Computed values

Calculations on BaRhN [P4_2/mmc] with r2SCAN meta-GGA yield a colour CIELAB (L*) of 65, a colour CIELAB (a*) of 18, a colour CIELAB (b*) of -5 and a colour CIELAB (C*) of 19.
With r²SCAN+rVV10, we obtain for Ba3Au4Bi4 [Immm] a states at Fermi level with spin-orbit coupling of 0.28 per eV per atom.
With r²SCAN+rVV10, we obtain for Tl2MgGeSe4 [I-42m] a hole mass (in the ab plane) of 0.39 m_e and a hole mass (along c) of 5.0 m_e.
Calculations on Hf4Fe2In5 [P2/m] with r2SCAN meta-GGA yield an energy of formation of -0.2 eV/atom.
Calculations on ZnSc3N2 [P63/mmc] with r2SCAN meta-GGA yield a field gradient Vzz (Zn) of -11.3 ×10²¹ V/m², a field gradient's asymmetry (Zn) of 0.00, a quadrupole coupling size (Zn) of 33.3 MHz, a highest NQR line (Zn) of 9.98 MHz, a field gradient Vzz (N) of 0.27 ×10²¹ V/m² and a field gradient's asymmetry (N) of 0.00.
Calculations on Ba4PbS5 [I4] with r²SCAN shifted to the HSE06 gap with spin–orbit coupling yield a refractive index at long wavelengths of 2.30, an electronic permittivity of 5.27, a refractive index at 589 nm of 2.46, a birefringence at long wavelengths of 0.011, a birefringence at 589 nm of 0.045 and a Abbe number of 9.5.
Calculations on Ba4Si2Te5Se3 [P1] with r²SCAN+rVV10 shifted to the HSE06 gap yield a calculated onset above band gap of 0.40 eV, an onset of direct absorption at 10 per μm of 3.06 eV, a direct absorption at 589 nm of 0.00 per μm and an efficiency of an ideal solar cell 0.5 μm thick by direct absorption of 11.8 %.
Calculations on PdIn3Sn [C2/m] with r2SCAN meta-GGA yield a plasma frequency of 5.63 eV, a rms Fermi velocity of 8.69 ×10⁵ m/s, a resistivity times mean free path of 14.2 ×10⁻¹⁶ Ω m², a lowest plasma frequency of 5.13 eV, a highest plasma frequency of 6.46 eV and a resistivity times mean free path along best axis of 11.5 ×10⁻¹⁶ Ω m².
Calculations on K2Co(OH)6 [R-3] with r²SCAN+U yield an energy above hull of 21 meV/atom and a density of 2.79 g/cm³.
Calculations on YPd8Cu4 [I4/mmm] with r2SCAN meta-GGA yield a colour CIELAB (L*) of 79, a colour CIELAB (a*) of 1, a colour CIELAB (b*) of 1 and a colour CIELAB (C*) of 2.
Calculations on NbPdSn [P6_3/mmc] with r2SCAN meta-GGA yield a states at the Fermi level per eV per atom of its element (Nb 4d) of 1.86, a states at the Fermi level per eV per atom of its element (Pd 4d) of 0.33, a states at the Fermi level per eV per atom of its element (Sn 5s) of 0.018 and a states at the Fermi level per eV per atom of its element (Sn 5p) of 0.19.
With r2SCAN meta-GGA, we obtain for Y3Pt12Ga [P4/mmm] a reflectance (450 nm) of 65 %, a reflectance (550 nm) of 56 %, a reflectance (633 nm) of 51 % and a reflectance (650 nm) of 50 %.
Calculations on Ruddlesden-Popper Ba3Zr2S7 [I4/mmm] with r²SCAN+rVV10 yield a mean electron mass of 0.30 m_e.
With r2SCAN meta-GGA, we obtain for Cs3Rb2PuO6 [C2/m] a sizes of spin moments (with spin-orbit coupling, Pu) of 1.11 μB and a net spin moment (with spin-orbit coupling) of 0.96 μB per formula unit.
With r²SCAN+U+rVV10, we obtain for C5H11MnNO6 [Cc] a mean Bader charge (N) of -1.15 e, a mean Bader charge (H) of 0.15 e, a mean Bader charge (Mn) of 1.61 e, a mean Bader charge (C) of 1.13 e and a mean Bader charge (O) of -1.30 e.
Calculations on CaAg2Ga2 [I4/mmm] with r2SCAN meta-GGA yield a states at the Fermi level per eV per atom of its element (Ca 3d) of 0.51, a states at the Fermi level per eV per atom of its element (Ag 4d) of 0.082, a states at the Fermi level per eV per atom of its element (Ga 4s) of 0.057 and a states at the Fermi level per eV per atom of its element (Ga 4p) of 0.69.
With r2SCAN meta-GGA, we obtain for La2NiB10 [Pbam] an interband ε2 (0.5 eV) of 40, an interband ε2 (0.75 eV) of 27, an interband ε2 (1 eV) of 17, an interband ε2 (1.25 eV) of 13, an interband ε2 (1.5 eV) of 13 and an interband ε2 (2 eV) of 13.
Calculations on Ba2Pt3AgSi4 [P-4m2] with r2SCAN meta-GGA yield an absorption of a small sphere in water (400 to 700 nm) of 29 μm²/μm³ and an absorption of a small sphere in water (700 to 1350 nm) of 5.8 μm²/μm³.
Calculations on C3H16Cd2N2O14S3 [P-1] with r²SCAN+rVV10 yield an electrons per atom (filled shells, C 2p) of 3.0, a band centre from the valence band top (filled shells, C 2p) of -4.48 eV, an electrons per atom (filled shells, S 3p) of 1.2, a band centre from the valence band top (filled shells, S 3p) of -5.83 eV, an electrons per atom (filled shells, O 2p) of 5.0 and a band centre from the valence band top (filled shells, O 2p) of -2.81 eV.
With r2SCAN meta-GGA, we obtain for copper metaphosphate (CuP2O6) [C2/c] an elastic constant (C11) of 56.6 GPa, an elastic constant (C12) of 8.5 GPa, an elastic constant (C13) of 37.0 GPa, an elastic constant (C22) of 74.9 GPa, an elastic constant (C23) of 14.5 GPa and an elastic constant (C33) of 66.0 GPa.
Calculations on MnNi2Pt8 [C2/m] with r2SCAN meta-GGA yield a states at the Fermi level per eV per atom of its element (Mn 3d) of 0.22, a states at the Fermi level per eV per atom of its element (Ni 3d) of 0.95 and a states at the Fermi level per eV per atom of its element (Pt 5d) of 0.74.
With r²SCAN+rVV10, we obtain for C6H8N2O2 [P-1] a mean Bader charge (C) of 0.65 e, a mean Bader charge (H) of 0.17 e, a mean Bader charge (O) of -1.25 e and a mean Bader charge (N) of -1.35 e.
With r2SCAN meta-GGA, we obtain for RaCa(BO3)F [Cm] a calculated band gap of 4.1 eV.
Calculations on Mg4Pd2Sn3 [C2/m] with r2SCAN meta-GGA yield an absorption of a small sphere in water (400 to 700 nm) of 16 μm²/μm³ and an absorption of a small sphere in water (700 to 1350 nm) of 4.5 μm²/μm³.